According to EAM (force field), the Al1 Cu1 Ni1 Zr1 (110) surface [F-43m] (6.5 Å film) has a surface energy per unit area of 1.66 J m⁻². At the DFT (r2SCAN) level, the S2 Sc5 (001) surface [C2/c] (15.5 Å film) shows a surface energy per unit area of 1.31 J m⁻². According to SOGGA, the dibarium nitride (10-11) surface [R-3m] (10.1 Å film) has a surface energy per unit area of 0.30 J m⁻². At the BEEF-vdW level, a (001)-oriented surface of ferberite (iron tungstate) [P2/c] (7.4 Å film) (remark: doubtful: it includes the strain energy of another functional's geometry) shows a surface energy per unit area of 0.91 J m⁻². According to AM05, the Cu3Au-type PtCu3 (111) surface (4.2 Å film) has a surface energy per unit area of 2.06 J m⁻². According to mBEEF, the (11-20) surface of LaZnAsN [R3m] (7.9 Å film) (remark: doubtful: it includes the strain energy of another functional's geometry) has a surface energy per unit area of 0.70 J m⁻². At the r2SCAN+rVV10 level, the B3 V1 (001) surface [C2/m] (11.0 Å film) shows a surface energy per unit area of 3.98 J m⁻². At the MACE-MPA-0 (machine-learned potential) level, the Cs2 H4 Ni1 (100) surface [I4/mmm] (12.2 Å film) shows a surface energy per unit area of 0.26 J m⁻². At the r2SCAN+D3(BJ) level, the Al1 Y4 Zn3 (10-10) surface [R-3m] (4.3 Å film) shows a surface energy per unit area of 1.42 J m⁻². According to DFT-PBEsol, the As4 Ga1 In4 Sb1 (010) surface [Cm] (4.3 Å film) has a surface energy per unit area of 0.43 J m⁻². According to DFT (r2SCAN), the Pt1 Rh1 (110) surface [I4_1/amd] (5.4 Å film) has a surface energy per unit area of 2.44 J m⁻². At the DFT (LDA) level, the Ca1 Ge2 Pd1 Pt1 (100) surface [I-4m2] (8.6 Å film) (remark: doubtful: it includes the strain energy of another functional's geometry) shows a surface energy per unit area of 1.12 J m⁻².